Calculated properties

formula, space group, system, method, result
monoclinic HfTi₂SiO₈, C2/m, -1% biaxial strain in the (001) plane, GGA-PBE, longest Si bond length in the first coordination shell 1.923 angstrom; (001) out-of-plane strain 1.085 %
GeSi3O8, Cmmm, -0.8% biaxial strain in the (001) plane, GGA-PBEsol, longest Si bond length in the first coordination shell 1.827 angstrom; (001) out-of-plane strain 0.453 %
orthorhombic SnSi₃C₂Ge₂, Pmm2, +2.4% biaxial strain in the (001) plane, r²SCAN, longest Si bond length in the first coordination shell 2.319 angstrom; (001) out-of-plane strain -3.532 %
monoclinic TiSiN₂O, P2₁, +1.5% biaxial strain in the (001) plane, r²SCAN, longest Si bond length in the first coordination shell 1.739 angstrom; (001) out-of-plane strain -1.437 %
monoclinic HgSiO₃, C2/m, at 2 GPa, GGA-PBE, longest Si bond length in the first coordination shell 1.878 angstrom; volumetric strain -2.418 %
orthorhombic TiSi, Cmmm, +3% biaxial strain in the (001) plane, LDA, longest Si bond length in the first coordination shell 2.801 angstrom; (001) out-of-plane strain -2.515 %
MnP-type PtSi, -, +2% uniaxial strain along [100], GGA-PBE, longest Si bond length in the first coordination shell 2.902 angstrom; average strain perpendicular to the loading direction -0.604 %
orthorhombic Ge₂SiC, Pmm2, at 2.5 GPa, GGA-PBEsol, longest Si bond length in the first coordination shell 2.326 angstrom; volumetric strain -2.252 %
orthorhombic PtNiSi₂, Pmn2₁, +3% biaxial strain in the (010) plane, GGA-PBEsol, longest Si bond length in the first coordination shell 2.792 angstrom; (010) out-of-plane strain -2.690 %
MnP-type NiSi, -, -, LDA, longest Si bond length in the first coordination shell 2.648 angstrom
monoclinic Ti₂TaNbSi₈, Cm, +1% uniaxial strain along [001], GGA-PBEsol, longest Si bond length in the first coordination shell 2.795 angstrom; average strain perpendicular to the loading direction -0.208 %
monoclinic CSi₉, Cm, -1.2% uniaxial strain along [001], r²SCAN, longest Si bond length in the first coordination shell 2.373 angstrom; average strain perpendicular to the loading direction 0.217 %